Computed values

Compound & Space group & Functional & Sizes of the largest moments within atomic spheres (Mn) [μB] \\
\hline
Mn5O9F & P1 & DFT-HSE06 & 3.31 \\